First-principles data

| Crystal | Space group | Functional | Remark | top zone-centre optical mode [cm-1] |
|---|---|---|---|---|
| rhombohedral YNaF4 | R-3m | SevenNet-0 (machine-learned potential) | without LO-TO splitting | 433 |
| tetragonal ZrSi4Ge5 | I-4m2 | PET-OMAD-S (machine-learned potential) | without LO-TO splitting | 392 |